Calculated properties

HSE06 ΔSCF on r2SCAN+rVV10 geometries predicts that a surface Zr atom (bonded to 6 O, and to N of the adsorbate; 1.4 Å below the adsorbate-free surface's top heavy atom; one of 2 alike) beside intact adsorbed Zr(NEtMe)4 on hydroxylated monoclinic ZrO2(-111), with 4.5 bridging OH per nm² (coverage 0.75 per nm²) (remark: its lab check passed, but had no case like this; a bond of the surface opens; less sure for a transition metal in a compound) has a Zr 3d5/2 BE shift from the substrate signal of -0.07 eV.